First-principles data

* TaRh2, (001) thin film, with a thickness of about 12 Å: PBEsol mean density of states in a window of roughly ±0.2 eV centred on E_F 0.550 states/eV per atom
* Ti2NSb (P63/mmc, hexagonal): BEEF-vdW mean density of states in a window of roughly ±0.2 eV centred on E_F 0.523 states/eV per atom
* (1 1 0) Fe4CoPt2Ni surface (P4mm, tetragonal), 3.8 Å thick film: r²SCAN mean density of states in a window of roughly ±0.2 eV centred on E_F 0.711 states/eV per atom, DOS spin polarization near E_F -59.37 %, largest local magnetic moment (spin contribution) 3.389 μB
* (0 0 1) ZrTiSb2 surface (P21, monoclinic), 11.0 Å thick film: HSE06 mean density of states in a window of roughly ±0.2 eV centred on E_F 0.386 states/eV per atom
* Co3Pt4Ni2 (C2/m, monoclinic): r²SCAN (remark: doubtful) mean density of states in a window of roughly ±0.2 eV centred on E_F 0.759 states/eV per atom
* (1 0 1) Ir2Co surface (I4/mmm, tetragonal), 10.3 Å thick film: HSE06 mean density of states in a window of roughly ±0.2 eV centred on E_F 0.633 states/eV per atom, DOS spin polarization near E_F 1.83 %, largest local magnetic moment (spin contribution) 2.326 μB
* Au3In2Bi (Cmcm), (010) surface, 7.7 Å film: r²SCAN mean density of states in a window of roughly ±0.2 eV centred on E_F 0.511 states/eV per atom
* YMnPdSi2, (100) film, about 8 Å thick, with Cu for the outermost Mn: r²SCAN mean density of states in a window of roughly ±0.2 eV centred on E_F 0.450 states/eV per atom, DOS spin polarization near E_F 2.64 %, largest local magnetic moment (spin contribution) 3.564 μB
* Ba4LaO5 (I4), (100) surface, 12.8 Å film: WC mean density of states in a window of roughly ±0.2 eV centred on E_F 0.315 states/eV per atom
* (1 0 0) TiRh2Al surface (I4/mmm, tetragonal), 4.1 Å thick film: LDA mean density of states in a window of roughly ±0.2 eV centred on E_F 0.816 states/eV per atom
* Sr2MgZn (Fm-3m, cubic): r2SCAN+D3(BJ)-ATM mean density of states in a window of roughly ±0.2 eV centred on E_F 0.746 states/eV per atom, mean carrier speed at the Fermi energy 4.974 10⁵ m/s
* (10-10) Ti3Ir2NiGa3 surface (P-62m, hexagonal), 12.3 Å thick film: vdW-DF-cx mean density of states in a window of roughly ±0.2 eV centred on E_F 0.725 states/eV per atom
* (11-20) MgB surface (R-3m, rhombohedral), 9.4 Å thick film: PBEsol (remark: doubtful) mean density of states in a window of roughly ±0.2 eV centred on E_F 0.338 states/eV per atom
* (1 1 0) Y4CuIn surface (P21/m, monoclinic), 8.3 Å thick film: r²SCAN mean density of states in a window of roughly ±0.2 eV centred on E_F 0.905 states/eV per atom
* (1 1 0) La2RhPdGe4 surface (Amm2, orthorhombic), 7.7 Å thick film: PBEsol mean density of states in a window of roughly ±0.2 eV centred on E_F 0.572 states/eV per atom
* BaAg5Zn2 (Immm, orthorhombic): r2SCAN+rVV10 mean density of states in a window of roughly ±0.2 eV centred on E_F 0.403 states/eV per atom
* (1 0 0) Ru5Rh surface (C2/m, monoclinic), 14.1 Å thick film: LDA mean density of states in a window of roughly ±0.2 eV centred on E_F 1.059 states/eV per atom
* ZrCuSn (Pnma), (010) surface, 8.6 Å film: HSE06 mean density of states in a window of roughly ±0.2 eV centred on E_F 0.378 states/eV per atom
* ZrTiAs2 (P-3m1), (11-20) surface, 9.2 Å film: HSE06 mean density of states in a window of roughly ±0.2 eV centred on E_F 0.450 states/eV per atom
* (1 1 0) Ca3Mg4Sc surface (P4/mmm, tetragonal), 10.7 Å thick film: HSE06 mean density of states in a window of roughly ±0.2 eV centred on E_F 0.726 states/eV per atom
* (1 1 0) CoPt3Cu2 surface (Pmm2, orthorhombic), 6.5 Å thick film: HSE06 mean density of states in a window of roughly ±0.2 eV centred on E_F 0.373 states/eV per atom, DOS spin polarization near E_F -23.77 %, largest local magnetic moment (spin contribution) 2.509 μB
* V3B3C (Cmcm), (001) surface, 5.9 Å film: r2SCAN+D3(BJ) mean density of states in a window of roughly ±0.2 eV centred on E_F 0.486 states/eV per atom
* CuSe2 (P63/mmc), (11-20) surface, 9.5 Å film: SCAN+rVV10 mean density of states in a window of roughly ±0.2 eV centred on E_F 0.563 states/eV per atom
* (1 1 0) CrB-type YGe surface, 3.9 Å thick film: r2SCAN+D3(BJ) mean density of states in a window of roughly ±0.2 eV centred on E_F 1.099 states/eV per atom